First-principles data

1. SiSe2 (silicon(IV) selenide) (Ibam): r2SCAN theoretical density 3.37 g/cm³, cohesive energy of the solid 3.76 eV atom⁻¹ [observed: density 3.65 g/cm³; SiSe2 (phase not stated): cohesive energy 3.61 eV per atom (heats of formation)]
2. CsI (Fm-3m): r2SCAN+rVV10 theoretical density 3.82 g/cm³, cohesive energy of the solid 2.88 eV atom⁻¹ [observed: CsI (Pm-3m): density 4.51 g/cm³ (298 K, unactivated), cohesive energy 534 kJ/mol (heats of formation)]
3. K4(S2)(CO3) (Amm2): r2SCAN theoretical density 2.25 g/cm³, E_hull (compound itself excluded from the hull) 63 meV per atom, cohesive energy of the solid 4.07 eV atom⁻¹
4. ZrTa2O7 (zirconium tantalum oxide) (P21/c): r2SCAN+rVV10 theoretical density 9.38 g/cm³, E_hull (compound itself excluded from the hull) 3 meV per atom, cohesive energy of the solid 7.59 eV atom⁻¹
5. Cd4AsPI2 (I-42m): r2SCAN+rVV10 theoretical density 5.22 g/cm³, E_hull (compound itself excluded from the hull) 36 meV per atom, cohesive energy of the solid 2.18 eV atom⁻¹
6. Al2GeSb2 (P3m1): r2SCAN+rVV10 theoretical density 4.40 g/cm³, E_hull (compound itself excluded from the hull) 30 meV per atom, cohesive energy of the solid 3.59 eV atom⁻¹, density of states at the Fermi level 0.03 per eV per atom
7. Ga2SiN3 (P21/c): r2SCAN theoretical density 5.01 g/cm³, E_hull (compound itself excluded from the hull) 121 meV per atom, cohesive energy of the solid 4.86 eV atom⁻¹
8. Ti4CO4 (P-3): r2SCAN+rVV10 theoretical density 4.84 g/cm³, cohesive energy of the solid 6.97 eV atom⁻¹, density of states at the Fermi level 0.31 per eV per atom
9. Sc2MoO5 (scandium molybdenum oxide) (P4/m): r2SCAN theoretical density 4.84 g/cm³, E_hull (compound itself excluded from the hull) 117 meV per atom, cohesive energy of the solid 6.57 eV atom⁻¹
10. LiMgHf2Ir2AlSn (R3m): r2SCAN theoretical density 11.64 g/cm³, E_hull (compound itself excluded from the hull) 35 meV per atom, cohesive energy of the solid 5.41 eV atom⁻¹
11. ZrTa2Ge3 (zirconium tantalum germanide) (Pnma): r2SCAN theoretical density 10.79 g/cm³, E_hull (compound itself excluded from the hull) 262 meV per atom, cohesive energy of the solid 5.84 eV atom⁻¹, density of states at the Fermi level 0.36 per eV per atom
12. calcite-type strontium carbonate: r2SCAN theoretical density 3.40 g/cm³, E_hull (compound itself excluded from the hull) 53 meV per atom, cohesive energy of the solid 6.00 eV atom⁻¹ [observed: SrCO3 (strontianite, Pnma): density 3.785 g/cm³ (X-ray density from cell)]
13. intermetallic Cr6Pt (C2/m): r2SCAN theoretical density 8.81 g/cm³, E_hull (compound itself excluded from the hull) 78 meV per atom, cohesive energy of the solid 3.86 eV atom⁻¹, density of states at the Fermi level 0.67 per eV per atom
14. MnRu3Si4 (manganese ruthenium silicide) (P21): r2SCAN theoretical density 7.58 g/cm³, cohesive energy of the solid 5.68 eV atom⁻¹, density of states at the Fermi level 0.088 per eV per atom
15. Rh2Si2Se (P21/c): r2SCAN+rVV10 theoretical density 6.68 g/cm³, E_hull (compound itself excluded from the hull) 229 meV per atom, cohesive energy of the solid 5.32 eV atom⁻¹, density of states at the Fermi level 0.25 per eV per atom
16. TiMo3N4 (titanium molybdenum nitride) (P-3m1): r2SCAN theoretical density 8.22 g/cm³, cohesive energy of the solid 5.90 eV atom⁻¹, density of states at the Fermi level 0.44 per eV per atom